formula & system & functional & remark & vertical photoluminescence energy for hole capture at charge -1 [eV] \\
\hline
monoclinic hafnium dioxide & sulfur-on-oxygen substitution, at the O site with 3 Hf neighbors (average distance 2.08 Å), spin moment 0 μB in the 0 charge state and 1 μB in the -1 charge state & HSE & the host also self-traps holes; such energies were too low in their lab check & 4.72 \\